With GGA-PBE, we obtain for B2 AgZn (+2.25% uniaxial strain along [110], other dimensions held) (remark: doubtful: the k-mesh, or the interpolation on it, may be too coarse) an E_strain of 2.975 meV/atom and a stress along the uniaxial loading direction (positive for tension) of 2.833 GPa.
With GGA-PBEsol, we obtain for monoclinic GeSiN2O (#9) (+1.5% biaxial strain in the (001) plane) a lattice parameter a of 9.282 angstrom, a unit cell dimension b of 5.733 angstrom, a c-axis length of 4.974 angstrom, a density of 3.632 g/cm3, a mean nearest-neighbour distance of 1.705 angstrom and a minimum distance from O to its nearest neighbors of 1.635 angstrom.